| compound | symmetry | theory | formation energy [eV/atom] |
|---|---|---|---|
| ZrTaN2 | P-3m1 | GGA-PBE | -1.10 |
| Mg2GeSnO6 | R3 | GGA-PBEsol | -2.18 |
| Ti2MoN3 | Immm | GGA-PBE | -1.20 |
| TiSSe | P3m1 | PBE+D3(BJ) | -1.26 |